Simulation summary

butanal adsorbed on Si(100)-(2×1), with one OH and one H on each dimer, and every OH on the same side of the row, coverage 0.85 per nm², reacted: its O on 1 Si, 1 of its C on 1 Si, inserted into a surface bond, and in the surface 1 Si-Si bond opened by ωB97M-V//r²SCAN+rVV10 (remark: not checked against measurements; other products may be lower) -> energy of reactive adsorption from the gas phase, negative for exothermic adsorption -1.99 eV
α-cristobalite SiO2(101) (4.9 single silanols per nm²) with adsorbed ClF3, coverage 0.61 per nm², reacted: split into OHF2Cl (with OH from the surface, unbound) and F (on Si), 1 Cl-F bond opened by RPBE-D3//r²SCAN+rVV10 (remark: the same calculation in r2SCAN+rVV10 missed its lab check; other products may be lower) -> energy of reactive adsorption from the gas phase, negative for exothermic adsorption -0.90 eV